r2SCAN+rVV10 predicts that tetragonal SrPbTe2 (space group P4/mmm) has a formation enthalpy of -1.26 eV atom⁻¹.
r²SCAN gives tetragonal CaSc2Ag3 (space group P4/mmm) a formation enthalpy of -0.26 eV atom⁻¹.
HSE06 gives tetragonal Tl9CeTe6 (space group I4/m) a calculated energy gap of 0.75 eV.
r²SCAN gives hexagonal Ca2NiCuAs2 (space group P-6m2) a bulk resistivity times mean free path along the axis where the product is largest of 149 ×10⁻¹⁶ Ω m².
r2SCAN+rVV10 shifted to the HSE06 gap predicts that rhombohedral TeSe2 (space group R-3m) has a calculated absorption onset relative to the band gap of 0.44 eV, a photon energy hν at the 10 per micron onset of direct absorption of 1.24 eV, an α at 589 nm (direct transitions only) of 45 per μm and a theoretical maximum power conversion efficiency of a 0.5 μm thick solar cell from direct absorption of 8.6 %.
r²SCAN gives cubic InCr2S4 (space group Fd-3m) an In 5s partial density of states at the Fermi level per eV per In atom of 0.13, an In 5p partial density of states at the Fermi level per eV per In atom of 0.15, a Cr 3d partial density of states at the Fermi level per eV per Cr atom of 0.57 and a S 3p partial density of states at the Fermi level per eV per S atom of 0.13.
r2SCAN+U gives Ni4Pt2O9 (space group P-3c1) a N(EF) including spin-orbit coupling of 0.24 per eV per atom.
r2SCAN+U+rVV10 predicts that RbGe2VCl8 (space group P-1) has a VB effective density of states at 300 K of 9.1e+19 per cm³, a VB1–VB2 splitting in the spin channel of the VBM of 0.16 eV and a magnitude of the VBM offset between spin channels of 0.44 eV.
r²SCAN gives Pd3CuGa2 (space group Ibam) a volume-normalized absorption cross section of a small nanosphere in water (400–700 nm) of 17 μm²/μm³ and a volume-normalized absorption cross section of a small nanosphere in water (700–1350 nm) of 6.1 μm²/μm³.
GW (G₀W₀@r2SCAN) predicts that orthorhombic PNF2 (space group Cmc2_1) has a calculated energy gap of 9.66 eV.
r²SCAN predicts that tetragonal ScAuGa2 (space group P4/mmm) has a bulk resistivity times mean free path along the axis where the product is largest of 11.8 ×10⁻¹⁶ Ω m².
r2SCAN+rVV10 gives Re2BrCl8 (space group C2/m) a formation enthalpy of -0.71 eV atom⁻¹.
r²SCAN gives IrPSe (space group P21/c) a principal EFG component Vzz at the P site of 10.4 ×10²¹ V/m², an EFG asymmetry parameter η at the P site of 0.03, a principal EFG component Vzz at the Se site of 14.8 ×10²¹ V/m² and an EFG asymmetry parameter η at the Se site of 0.55.
r2SCAN+rVV10 predicts that monoclinic La4GeBiTe2 (space group P2/m) has a shear elastic modulus of 32.6 GPa, a Young's modulus E of 82.3 GPa, a Poisson's coefficient ν of 0.26, a mass density of 6.71 g/cc, a modulus of hydrostatic compression of 57.6 GPa and a Ranganathan–Ostoja-Starzewski anisotropy index of 1.7.
r2SCAN+rVV10 gives triclinic C15H20O3 (space group P-1) an electron effective mass for density of states calculations of 9.5 m_e, a NC (300 K) of 7.4e+20 per cm³, an energy separation to the next conduction band of 0.03 eV, an effective hole mass of 8.1 m_e, a valence-band density-of-states effective mass of 7.3 m_e and a VB effective density of states at 300 K of 4.9e+20 per cm³.
r²SCAN predicts that cubic SrAg3Ti4O12 (space group Im-3) has a dE_g/dP of -0.7 meV/GPa, a calculated band-gap deformation potential dE_g/d ln V of 0.15 eV, a calculated change in the smallest direct energy gap per unit volumetric strain of 0.31 eV, a relative change in magnetic moment per unit volumetric strain, (dM/M)/(dV/V) of 0.34 and a modulus of hydrostatic compression of 208 GPa.